Computed values

r²SCAN+U run on copper iron aluminum oxide (Cu4FeAl3O8) in P-3m1, No. 164 finished: bulk modulus = 177 GPa
r²SCAN+U run on barium iron chromium oxide (Ba2FeCrO5) in Pmc21, No. 26 finished: computed minimum direct band gap = 1.87 eV
r²SCAN run on zirconium silver silicide (Zr2AgSi) in I4/mmm, No. 139 finished: magnetization M = 0.00 μ_B/atom
r²SCAN+U run on Mg2MnAl2V3O2(PO4)4(OH)F in P1, No. 1 (remark: the magnetic order is undecided) finished: magnetization M = 0.12 μ_B/atom
r²SCAN run on Sr3O2(SO4) in P-1 finished: density = 4.30 g/cm^3, decomposition energy ΔEd (compound minus competing phases) = 67 meV atom⁻¹, E_coh per atom = 5.12 eV atom⁻¹
r²SCAN run on AgScS2 in I41md, (001) surface (remark: perhaps lowered by a distortion) finished: surface energy = 0.48 J m⁻²
r²SCAN run on intermetallic FeAgAl2 in P4/mmm, No. 123 finished: atomic volume = 13.8 Å3/atom
r²SCAN run on barium gold gallium selenide (BaAuGaSe3) in Fdd2, No. 43 finished: computed minimum direct band gap = 2.32 eV
r²SCAN+U+rVV10 run on GeW2O7 in P-1, No. 2 finished: density = 7.37 g/cm^3, decomposition energy ΔEd (compound minus competing phases) = 63 meV atom⁻¹, total density of states (TDOS) at EF = 0.04 per eV per atom
linear response in r²SCAN run on Sc2TiN3 in I4/mmm finished: electron-phonon mass enhancement parameter λ at the r2SCAN level = 0.44
HSE run on MgIr2Zn5 in P4/mmm finished: computed VBM–CBM gap = 0.00 eV
r²SCAN+U run on copper iron scandium oxide (CuFeSc2O5) in P-6m2, No. 187 finished: effective electron mass mn* in the direction of lowest mass = 1.88 m0, CB to CB+1 separation ΔE at the CBM k-point = 0.32 eV, closest approach in energy of the next band to the lowest conduction band in the vicinity of the CBM = 0.14 eV, absolute CBM offset between spin channels = 0.00 eV, hole effective mass in the lightest direction = 2.59 m0, separation ΔE between the top valence band and the next lower band at the hole band edge = 0.06 eV
r²SCAN0 run on lithium aluminum fluoride (Li3AlF6) in P21/c, No. 14 finished: computed VBM–CBM gap = 12.35 eV
r²SCAN+rVV10 run on IrSbTe3 in Pc, No. 7, no spin finished: density = 8.63 g/cm^3, E_coh per atom = 3.77 eV atom⁻¹, total density of states (TDOS) at EF = 0.237 per eV per atom
r²SCAN run on zirconium germanide (ZrGe7) in Cmcm, No. 63 finished: ΔHf = -0.11 eV atom⁻¹
r²SCAN run on gallium titanium oxide (Ga5TiO4) in P-3m1, No. 164 finished: density = 5.69 g/cm^3, decomposition energy ΔEd (compound minus competing phases) = 173 meV atom⁻¹, E_coh per atom = 4.56 eV atom⁻¹, total density of states (TDOS) at EF = 0.33 per eV per atom
r²SCAN run on tantalum iron cobalt silicide (Ta4Fe3Co3Si2) in P-6m2, No. 187 finished: atomic volume = 12.8 Å3/atom
diffusion Monte Carlo on cohesion (with LDA's fixed nodes) run on K2NiF4-type Ca2SiO4 in I4/mmm, No. 139 finished: atomisation energy per atom calculated with diffusion QMC = 5.97 eV atom⁻¹
r²SCAN+rVV10 run on vanadium telluride (VTe2) in C2/m, No. 12 (remark: the magnetic order is undecided) finished: magnetization M = 0.43 μ_B/atom
r²SCAN run on intermetallic MoCr2Al8 in C2/m, No. 12 finished: ΔHf = -0.21 eV atom⁻¹
r²SCAN+rVV10, harmonic run on Sr3MgAs6O18I2 in P3, No. 143 finished: lowest Γ-point optical phonon frequency (r2SCAN, negative if imaginary) = 28 1/cm, ω_max(Γ) (r2SCAN, no LO-TO splitting) = 791 1/cm, lowest wavenumber of the cell-doubling phonons calculated with r2SCAN (negative if imaginary) = 9 1/cm, r²SCAN minimum phonon frequency (negative if imaginary, otherwise set to 0) = 0 1/cm, highest phonon frequency calculated with r2SCAN = 793 1/cm, centre of gravity of the r²SCAN vibrational density of states = 403 1/cm
r²SCAN+rVV10 run on Cs12Pb12B12Se37 in P1, No. 1 finished: density = 5.14 g/cm^3, decomposition energy ΔEd (compound minus competing phases) = 36 meV atom⁻¹, E_coh per atom = 3.75 eV atom⁻¹
derived from r²SCAN+rVV10 and from the RPA on formation and cohesion (on r²SCAN's orbitals) run on lithium zinc scandium sulfide (LiZn2ScS4) in Pmn21, No. 31 finished: volumetric heat of formation (RPA, exothermic positive) = 10.68 kJ/cm³
r²SCAN run on zinc hafnium oxide (ZnHf2O5) in Cmcm, No. 63 finished: magnetization M = 0.00 μ_B/atom